## ordered Ge0.25Si0.75 (space group Pm), substitutional As on the Ge site (next to 4 Si), 1/8 substitution
HSE06 hybrid DFT results
substitution energy: 0.45 eV

## 15R-SiC (space group R3m), Pt substituting for Si (site 4 of 5), 1 in 35
DFT (PBEsol) results
substitution energy: 5.13 eV

## ordered NbAs0.5P0.5 (space group C2), substitutional Bi on the P site (site 2 of 2), 1/9 substitution
MACE-MPA-0+D3(BJ) (machine-learned potential) results
substitution energy: 3.33 eV

## Sn4Ge2S3Te3 (space group Pm), substitutional Bi on the Te site (next to 6 Sn), 1/6 substitution
r2SCAN+SOC results
substitution energy: 1.01 eV

## ordered Hf0.5Ti1.5Al (space group P-3m1), substitutional Ga on the Al site, 1/12 substitution
r2SCAN meta-GGA results
substitution energy: -0.26 eV

## ordered ZnSiP1.5As0.5 (space group C2), substitutional Sb on the As site, 1/4 substitution
revTPSS results
remark: doubtful: it includes the strain energy of another functional's geometry
substitution energy: 0.87 eV

## MnFeGe (space group Pmmn), Co substituting for Fe, 1 in 8
r2SCAN meta-GGA results
substitution energy: 0.05 eV

## Sc3Hf2Sb3 (space group P63/mcm), Bi substituting for Sb, 1 in 12
DFT (PBEsol) results
substitution energy: 0.82 eV

## Sr2AgGa (space group P21/m), substitutional Na on the Sr site (next to 4 Ag and 3 Ga), 1/16 substitution
optB88-vdW results
remark: doubtful: it includes the strain energy of another functional's geometry
substitution energy: 0.67 eV

## 4H-stannic sulfide, substitutional Pt on the Sn site, 1/8 substitution
vdW-DF results
substitution energy: -0.14 eV

## LaRhSn5 (space group P4/mmm), substitutional Ga on the Sn site (11-fold site), 1/20 substitution
r2SCAN+rVV10 results
remark: doubtful: the cells may differ in a second way, such as a distortion that only some of them made, so their differences needn't come from the stated change
substitution energy: -0.30 eV

## MgCu2SnTe4 (space group I-42m), substitutional Bi on the Sn site, 1/4 substitution
r2SCAN meta-GGA results
substitution energy: 0.80 eV

## Ag2ZnSnS4 (space group I-42m), Pt substituting for Ag, 1 in 8
r2SCAN meta-GGA results
substitution energy: 1.47 eV

## BaNiO3 (barium nickel trioxide) (space group P63mc), substitutional Ga on the Ni site, 1/6 substitution
HSE06 hybrid DFT results
remark: doubtful: it includes the strain energy of another functional's geometry
substitution energy: 0.06 eV

## MoAl4 (space group Cm), substitutional Fe on the Al site (site 2 of 7), 1/24 substitution
MACE-MPA-0 (machine-learned potential) results
substitution energy: 1.10 eV

## ordered Mg0.25Cd0.5Zn0.25Te (space group P1), substitutional In on the Mg site, 1/4 substitution
r2SCAN+SOC results
remark: doubtful: it includes the strain energy of another functional's geometry
substitution energy: 2.09 eV

## TiS3 (titanium trisulphide) (space group P21/m), substitutional Au on the Ti site, 1/8 substitution
r2SCAN+rVV10 results
substitution energy: 6.15 eV

## Ga6N3P2As (space group C222), Si substituting for P, 1 in 4
HSE06 hybrid DFT results
remark: doubtful: it includes the strain energy of another functional's geometry
substitution energy: 2.49 eV

## NbMo3Se4Te4 (space group P3m1), substitutional vanadium on the Mo site (next to 6 Se), 1/9 substitution
vdW-DF-cx results
remark: doubtful: it includes the strain energy of another functional's geometry
substitution energy: -0.23 eV

## TiGeO4 (space group Pmc21), substitutional Se on the O site (next to 2 Ge and 1 Ti), 1/16 substitution
HSE06 hybrid DFT results
remark: doubtful: it includes the strain energy of another functional's geometry
substitution energy: 2.83 eV

## BaRhCu2 (space group R3m), Cs substituting for Ba, 1 in 8
vdW-DF-cx results
remark: doubtful: it includes the strain energy of another functional's geometry
substitution energy: 1.78 eV

## Ir4Si5 (space group P21/m), substitutional Cd on the Ir site (next to 3 Ir and 7 Si), 1/16 substitution
r2SCAN+SOC results
remark: doubtful: it includes the strain energy of another functional's geometry
substitution energy: 3.85 eV

## Ba2Pd4ZnAs3 (space group P-4m2), Au substituting for Pd (site 2 of 3), 1 in 16
r2SCAN meta-GGA results
substitution energy: 0.44 eV

## alpha-cristobalite GeO2 (space group P41212), Sn substituting for Ge, 1 in 8
TM results
remark: doubtful: it includes the strain energy of another functional's geometry
substitution energy: 0.83 eV

## VNiP (space group P-62m), Fe substituting for Ni, 1 in 9
rev-vdW-DF2 results
remark: doubtful: it includes the strain energy of another functional's geometry
substitution energy: -0.08 eV

## TiNbSi2As2 (space group P4mm), substitutional Mo on the Ti site, 1/4 substitution
AM05 results
remark: doubtful: it includes the strain energy of another functional's geometry
substitution energy: 0.79 eV

## AuSb2S2 (space group P-1), substitutional Zn on the Au site, 1/6 substitution
MACE-MPA-0 (machine-learned potential) results
remark: doubtful: it includes the strain energy of another functional's geometry
substitution energy: 0.01 eV

## Cu2C3S3 (space group P-1), substitutional Ge on the C site (site 3 of 3), 1/12 substitution
r2SCAN+rVV10 results
remark: doubtful: it includes the strain energy of another functional's geometry
substitution energy: 2.32 eV

## PtIn6 (space group P4/mmm), substitutional Pd on the Pt site, 1/4 substitution
DFT-LDA results
substitution energy: 0.03 eV

## TiV2Co9 (space group P4/mmm), Mo substituting for V, 1 in 8
r2SCAN meta-GGA results
substitution energy: 0.63 eV

## Mn2FeAl3 (space group P4/mmm), substitutional Tl on the Al site (13-fold site), 1/12 substitution
DFT (PBEsol) results
substitution energy: 2.79 eV

## In4Au3SnBi (space group P3m1), substitutional Ge on the In site (site 4 of 4), 1/16 substitution
r2SCAN-L results
remark: doubtful: it includes the strain energy of another functional's geometry
substitution energy: 0.70 eV